Computed values

compound	space group	system	theory	remark	result	measured
Cu3Si (tricopper silicide)	P63/mmc	(0001) surface, 6.1 Å film	PBEsol+D3(BJ)-ATM	doubtful	D(E) averaged from about 0.2 eV below to about 0.2 eV above E_F 0.332 states/eV per atom	-
ZrPdSi	Pnma	nickel substituting for silicon, 1 in 8	r²SCAN	-	a-axis lattice constant 6.617 Å; lattice parameter b 3.876 Å; length of lattice vector c 7.653 Å; average nearest-neighbor distance at the 9-coordinate dopant site 2.652 Å; relative change in volume per atom -0.336 %	-
CaNi2P2O8	R-3	Na substituting for Ca, 1 in 4	GGA-PBEsol	-	calculated largest E_g near the Fermi energy 1.488 eV; calculated HOMO-LUMO gap 0.000 eV	-
Li3LuBr6	C2	neutral missing lithium atom (site 3 of 3), 30-atom cell, from the pure elements	r2SCAN+D4	-	formation energy 4.5 eV	-
BaSr3Zr4O12	Pm	tin substituting for zirconium (site 1 of 2), 1 in 8	HSE	-	substitutional energy 5.6 eV	-
Zr3Fe2Au	-	(101)-oriented film, about 9 Å thick (on the ordered crystal's own axes), with Mn for the outermost Fe	GGA-PBEsol	-	D(E) averaged from about 0.2 eV below to about 0.2 eV above E_F 1.067 states/eV per atom; electron spin polarization in an energy window around E_F 0.24 %; highest spin magnetic moment among all atomic sites 3.534 μB	-
Y5PdTe4	-	(110)-oriented film, about 13 Å thick (on the ordered crystal's own axes), with Se for the outermost Te	GGA-PBEsol	-	E_vac − E_F 3.2 eV	-
V6PdAl	Pm-3	neutral missing palladium atom, 32-atom cell, from the pure elements	PET-OMAD-S (machine-learned potential)	-	formation energy 3.8 eV	-
ZnAl3	-	(110)-oriented film, about 8 Å thick ({100} on the underlying cubic axes), with In for the outermost Al	rev-vdW-DF2	-	calculated band gap E_g 0.0 eV	-
La3YCu4S4Te4	P1	-	HSE	-	shear modulus (VRH average) 32.81 GPa; Hill-averaged Young's modulus 84.19 GPa; formation energy referenced to the P21/c phases of YCuSTe and LaCuSTe 2.233 meV/atom; Poisson's ratio from the Hill-averaged bulk and shear moduli 0.283; longitudinal wave velocity of the polycrystalline aggregate 4.160 km s⁻¹; transverse elastic wave velocity in the polycrystal 2.288 km s⁻¹	-
Y2Pt3AuAl4	P-4m2	palladium substituting for platinum (4-fold site), 1 in 12	GGA-PBEsol	-	D(E) averaged from about 0.4 eV below to about 0.4 eV above E_F 0.594 states/eV per atom	-
Ir2RhCo3(11-20) surface	P3m1	6.6 Å film	GGA-PBEsol	-	D(E) averaged from about 0.2 eV below to about 0.2 eV above E_F 1.304 states/eV per atom; electron spin polarization in an energy window around E_F -25.81 %; highest spin magnetic moment among all atomic sites 1.904 μB	-
K2CaBr4(100) surface	C2/m	12.2 Å film	r²SCAN	-	electron affinity (EA) 1.4 eV	-
MgC2	P42/mnm	Cu substituting for Mg, 1 in 16	DD-r2SCANH	-	calculated largest E_g near the Fermi energy 4.109 eV; calculated HOMO-LUMO gap 4.109 eV; net spin magnetic moment per cell 1 μB; highest spin magnetic moment among all atomic sites 0.680 μB	-
SrScIn(100) surface	P4/nmm	9.8 Å film	HSE	-	valence band maximum below the vacuum level 3.3 eV	-
HfZr2TiN4(110) surface	P4mm	6.7 Å film	optB88-vdW	doubtful	D(E) averaged from about 0.2 eV below to about 0.2 eV above E_F 0.397 states/eV per atom	-
ferroelectric LN	-	nickel substituting for lithium, 1 in 8	HSE	-	calculated largest E_g near the Fermi energy 3.915 eV; calculated HOMO-LUMO gap 0.000 eV; net spin magnetic moment per cell 1 μB; highest spin magnetic moment among all atomic sites 1.688 μB	undoped LiNbO3 (trigonal, R3c): band gap = 4.2 eV (single crystal)
ZnWO4 (zinc tungsten oxide)	P2/c	bismuth substituting for tungsten, 1 in 8	r²SCAN	-	net spin magnetic moment per cell 1 μB; highest spin magnetic moment among all atomic sites 0.128 μB	-
Ta2Mo	I4/mmm	neutral missing molybdenum atom, 27-atom cell, Ta-rich	PET-OMat-S (machine-learned potential)	-	formation energy 2.5 eV	-
TaAlB	Cmcm	-	GGA-PBEsol	-	enthalpy of formation -0.5 eV atom⁻¹	-
NbRu2Pt	P4/mmm	neutral platinum-on-niobium antisite, 32-atom cell	HSE	-	D(E) averaged from about 0.4 eV below to about 0.4 eV above E_F 0.593 states/eV per atom	-
ScGeBiTe4	R3m	two-dimensional crystal, 1 layer	MGGAC	-	calculated direct gap E_g,dir 1.258 eV	-
Ti3VC3	Cmcm	neutral missing carbon atom (site 1 of 2), 28-atom cell, from the pure elements	r²SCAN	-	formation energy 2.5 eV	-
Sn2Ge5Si5	P-4m2	Sb substituting for Sn, 1 in 4	AM05	doubtful: it includes the strain energy of another functional's geometry	substitutional energy 0.7 eV	-